Calculated properties

We ran CCSD(T)//ωB97X-D3(BJ) on the gas-phase dissociation GaH2(NHtBu) → GaH(NHtBu) + H (remark: not checked against measurements) and found that its D_0 is 3.49 eV.